Calculated properties

Calculations on the (100) surface of Fe4Pt2Pd3 [C2/m] (16.0 Å film) with DFT-HSE06 yield a calculated band gap of 0.00 eV.
Calculations on a thin (100)-oriented layer of YScGa (about 8 Å thick, orientation given in the ordered crystal's axes, with aluminum in place of the outermost gallium) with DFT (LDA) yield a density of states within about 0.2 eV of the Fermi level of 1.480 states/eV per atom.
Calculations on substitutional Zn on the Mg site ($\mathrm{Zn_{Mg}}$) (site 1 of 3) in Mg$_3$Cd$_3$S$_4$Te$_2$ [Cm] (sublattice concentration 1/9) with DFT-r2SCAN yield a lattice constant a of 15.68 Å, a lattice constant b of 4.241 Å, a lattice constant c of 10.10 Å, a mean distance from the doped site to its 4 nearest neighbours of 2.474 Å and a change in volume per atom of -0.746 %.
Calculations on HgGeSe [P21/m] with DFT-PBEsol yield a lattice constant a of 3.953 Å, a lattice constant b of 3.952 Å, a lattice constant c of 8.935 Å, a density of 8.380 g/cm³, a mean distance to the nearest neighbour of 2.676 Å and a β of the conventional cell of 90.19 °.
With AK13, we obtain for substitutional Zr on the Sn site ($\mathrm{Zr_{Sn}}$) in kesterite CZTSe [I$\bar{4}$] (sublattice concentration 1/5) a calculated widest gap near the Fermi level of 0.612 eV and a calculated gap between filled and empty levels of 0.612 eV. Measurements on undoped Cu2ZnSnSe4 (kesterite, I-4) find a band gap of 1.0 eV (approximate value).
Calculations on Y$_3$MoO$_6$ [R$\bar{3}$] with PET-OMat-S (machine-learned potential) yield a bulk modulus of 144 GPa.
Calculations on Ti$_4$CoIr$_3$As$_4$ [P$\bar{4}$3m] with DFT-HSE06 yield an elastic Debye temperature of 383.6 K.
Calculations on substitutional Ru on the In site ($\mathrm{Ru_{In}}$) (site 1 of 4) in In$_8$P$_7$As [Pmmm] (sublattice concentration 1/16) with MACE-MPA-0 (machine-learned potential) yield a substitution energy of -0.30 eV.